At the DD-r²SCANH with spin-orbit coupling level, Rb$_{2}$Pd$_{3}$S$_{4}$ [#69] shows an excess of the least direct gap over the band gap by DD-r2SCANH of 0.14 eV.
At the r²SCAN level, Zn$_{2}$In$_{2}$O$_{5}$ [#160] shows a volume of 13 Å³/atom.
According to AMSET without the carriers' screening of phonons (r²SCAN's bands fitted to HSE06's, with spin-orbit coupling), Sc$_{2}$SeS$_{2}$ [#71] has a mobility of electrons at 600 K by AMSET of 18 cm²/(V s), a peak power factor with electrons at 600 K by AMSET of 15.5 μW/(cm K²), a Seebeck coefficient with 10¹⁹ electrons per cm³ at 600 K by AMSET of -351 μV/K, a peak figure of merit with electrons at 600 K for an assumed lattice of 0.40, a mobility of electrons at 600 K by AMSET along the second-best axis of 13 cm²/(V s) and a rate at which polar phonons scatter electrons in the pure crystal at 600 K of 170.3 per ps.
At the G0W0 from r²SCAN level, Pd4Al [P213] shows a lifetime of electrons at 2 eV by G0W0 of 8.8 fs, an inelastic mean free path of electrons at 2 eV by G0W0 of 4.5 nm, an inelastic mean free path of electrons at 5 eV by G0W0 of 1.1 nm, a lifetime of holes at 2 eV by G0W0 of 2.5 fs and an inelastic mean free path of holes at 2 eV by G0W0 of 0.2 nm.
According to r²SCAN+U, ZnMnTi2O6 [R3] has a net magnetic moment of 0.0 μB/atom.
According to r²SCAN, Pd2TiIn [Fm-3m] has a net magnetic moment of 0.0 μB/atom.
At the r²SCAN level, Bi$_{3}$ScMo$_{2}$O$_{12}$ [#15] shows a bulk modulus of 67 GPa.
According to r²SCAN, PdCu$_{4}$ [#84] has a bulk modulus of 168 GPa.